Compound; Method; Result
film of rhombohedral Ni3S2(01-12) on rhombohedral RbIO3(11-20); r2SCAN+rVV10; "minimum atom–atom distance between film and substrate 1.75 Å; interface dipole potential 0.81 eV"
film of bcc Nb(100) on cubic YSb(100); r2SCAN+rVV10; "ideal work of separation 2.15 J/m²; minimum atom–atom distance between film and substrate 2.81 Å; work function difference (film minus the substrate) -0.38 eV"